Calculated properties

With HSE03, we obtain for trigonal YHfB4 [P-3m1, No. 164] a density of states within about 0.4 eV of the Fermi level of 0.198 states/eV per atom. With DFT (r2SCAN), we obtain for hexagonal MgYZn [P-62m, No. 189] a density of states within about 0.4 eV of the Fermi level of 0.665 states/eV per atom. Calculations on a neutral Sb monovacancy in tetragonal Ti5In2Sb [I4/mmm, No. 139] (32-atom simulation cell) with DFT (PBEsol) yield a density of states within about 0.4 eV of the Fermi level of 1.059 states/eV per atom. With hybrid DFT (HSE06), we obtain for a neutral H interstitial defect in orthorhombic Hf3P [Cmcm, No. 63] (24-atom simulation cell) a density of states within about 0.4 eV of the Fermi level of 0.391 states/eV per atom. Calculations on LaRu4B4 [P42/n] with DFT (r2SCAN) yield a density of states within about 0.4 eV of the Fermi level of 0.505 states/eV per atom. With optB88-vdW, we obtain for cubic Ba2GaSn6 [Fm-3m, No. 225] a density of states within about 0.4 eV of the Fermi level of 0.500 states/eV per atom. Calculations on Ni on the Mn site in tetragonal MnFeAl4 [P4/mmm, No. 123] (substituted fraction x = 1/4) with hybrid DFT (HSE06) yield a density of states within about 0.4 eV of the Fermi level of 0.063 states/eV per atom, a spin polarisation near the Fermi level of -20.38 %, a net spin moment of the cell of 2.981 μB and a largest spin moment on one atom of 2.280 μB. Calculations on a neutral Pd monovacancy in rhombohedral BaSrPdAl [R3m, No. 160] (28-atom simulation cell) with DFT (PBEsol) yield a density of states within about 0.4 eV of the Fermi level of 0.929 states/eV per atom. With hybrid DFT (HSE06), we obtain for Au on the Bi site in rhombohedral Mg3Rh3Bi [R-3m, No. 166] (substituted fraction x = 1/4) a density of states within about 0.4 eV of the Fermi level of 0.177 states/eV per atom. Calculations on monoclinic ordered Zr0.5Ti0.5SnS4 [P2/m, No. 10] with vdW-DF (remark: doubtful: the average over energy may be far from the value at the Fermi level itself, and can even change the other way) yield a density of states within about 0.4 eV of the Fermi level of 0.182 states/eV per atom. With DFT (r2SCAN), we obtain for a neutral Ag monovacancy in tetragonal BaMg6Ag2 [P4/mmm, No. 123] (36-atom simulation cell) a density of states within about 0.4 eV of the Fermi level of 0.487 states/eV per atom. Calculations on rhombohedral SrNi4O8 [R-3m, No. 166] with N12 yield a density of states within about 0.4 eV of the Fermi level of 0.649 states/eV per atom, a spin polarisation near the Fermi level of 47.03 % and a largest spin moment on one atom of 0.952 μB.